Calculated properties

formula, symmetry, system, functional, remark, result
gaseous di-sec-butylamine (HNsBu2), -, "N atom (bonded to H and 2 C), isolated molecule", r2SCAN ΔSCF on r2SCAN+rVV10 geometries, -, "N 1s binding energy (referenced to the vacuum level, calibrated to one measured line) 403.98 eV; N 1s BE shift from N with 3 bonded H neighbors in NH3 vapor -1.54 eV; N 1s XPS shift due to initial-state effects, relative to N with 3 bonded H neighbors in NH3 vapor -0.05 eV; screening term in ΔE_B(N 1s) relative to N bound to 3 H in NH3(g) -1.49 eV"
4H-SiC, P63mc, "interstitial Fe, net spin 1 μB at charge -1 and 0 μB at charge -2", DD-r2SCAN, such values missed their lab check, luminescence band width at 0 K for capture of a hole by the defect with charge -2 0.39 eV
migration of atomic carbon into the Mo(321) stepped surface, -, "1.8 C atoms/nm², from the lowest-energy site within 2.15 Å below the surface to the lowest-energy site at a depth of 2.15–4.3 Å", rev-vdW-DF2 + harmonic transition-state theory, -, base-10 logarithm of the rate constant in s⁻¹ at 200 °C -8.0; base-10 logarithm of the rate constant in s⁻¹ at 300 °C -4.3; base-10 logarithm of the rate constant in s⁻¹ at 400 °C -1.7
gas-phase dissociative ionization e⁻ + As(OEt)2 → As(OEt)⁺ + OEt + 2 e⁻, -, -, B2GP-PLYP-D3(BJ)//ωB97X-D3(BJ), not checked against measurements; a structure keeps a stray imaginary mode, 0 K thermochemical threshold energy 10.79 eV
monoclinic HfO2, -, "N substitutional on O, charge 0, spin 1/2, on the O site with 3 Hf at a mean 2.08 Å, about C1 symmetry, nucleus: Hf with 6 O at 2.05 to 2.27 Å and 1 N at 2.11 Å, 2.11 Å from the atom with the most spin", DD-PBE0 on HSE06 geometries, this charge is never the stable one; the isotropic part lacks core polarization, isotropic hyperfine coupling constant of ¹⁷⁷Hf -22.2 MHz; ¹⁷⁷Hf anisotropic hyperfine parameter b (A∥ = a + 2b) 1.67 MHz
adsorbed CH2NH on Si-terminated Mo5Si3(110), -, -, RPBE//rev-vdW-DF2, the same calculation in rev-vdW-DF2 missed its lab check on binding energies, "harmonic ΔG_ads at 200 °C, 10 Pa 0.02 eV; harmonic ΔG_ads at 300 °C, 10 Pa 0.30 eV; harmonic ΔG_ads at 400 °C, 10 Pa 0.58 eV"
amorphous InGaZnO4 of low density (5.53 g/cm³), -, "O atom (bonded to 3 Ga; to 3 Ga and 1 Zn without the defect; 2.98 Å from the defect) at interstitial H (charge -1; as H on metal; nearest metals Zn at 1.7 Å, In at 1.9 Å, Ga at 3.1 Å, Ga at 3.4 Å and Zn at 3.4 Å)", DFT (r2SCAN), "not checked against measurements; a learned potential made the glass; usually not the lowest form at this charge; without the cell's charged background, about 0.2 eV higher per unit of positive charge; with the core hole its sign may differ", O 1s XPS binding energy shift (initial-state approximation) referenced to the mean of all O sites in the defect-free film -0.21 eV; change in the atom's initial-state O 1s binding energy on introducing the defect -0.26 eV
gas-phase reaction B(CH2tBu)Cl2 → BCl2 + CH2tBu, -, -, a collision-limit estimate on PBE0-D3(BJ), not checked against measurements, log10 of the upper-bound first-order rate constant (s⁻¹) in the high-pressure limit at 200 °C -25.5; log10 of the upper-bound first-order rate constant (s⁻¹) in the high-pressure limit at 300 °C -17.4; log10 of the upper-bound first-order rate constant (s⁻¹) in the high-pressure limit at 400 °C -11.8
gaseous CHFBr2, -, name: dibromofluoromethane, PBE0-D3(BJ)//ωB97X-D3(BJ), -, vertical IE 10.47 eV
substitutional Mg on Si sites at the (112)[1-10] symmetric tilt grain boundary of C11b-MoSi2, -, "most stable site, solute coverage of 1 atom per 0.82 nm²", DFT (r2SCAN), -, shortest Mg-Si distance from the solute 2.51 Å; shortest Mg-Mo distance from the solute 2.72 Å; Bader charge on the Mg solute atom 1.59 e; site volume of the Mg solute from Voronoi tessellation 17.0 Å³
zinc-blende GaAs, "F-43m, cubic", "Sc substitutional on Ga, uncharged defects, concentration 1×10^20 cm^-3", HSE06 (partly with r2SCAN force constants) + T-matrix and Boltzmann transport, "the same calculation in r2SCAN missed its lab check; from a small supercell, whose images affect the defect strongly", "lattice thermal conductivity (T = 300 K, boundary mean free path Λ_b = 20 nm) 6.11 W/m-K; lattice thermal conductivity (T = 300 K, boundary mean free path Λ_b = 100 nm) 12.0 W/m-K; lattice thermal conductivity (T = 300 K, boundary mean free path Λ_b = 1000 nm) 19.8 W/m-K"
one adsorbed Cu atom at a step along the close-packed direction of Cu(100) with an alternating Cu–Mn edge, -, -, transition-state theory on PBEsol, the same calculation in r2SCAN+rVV10 missed its lab check on barriers; the added element's arrangement is assumed, hop frequency per pathway on the terrace at 25 °C 51 s⁻¹; hop frequency per pathway on the terrace at 100 °C 7800 s⁻¹; hop frequency per pathway on the terrace at 250 °C 2.4e+06 s⁻¹; hop frequency per pathway on the terrace at 400 °C 5.7e+07 s⁻¹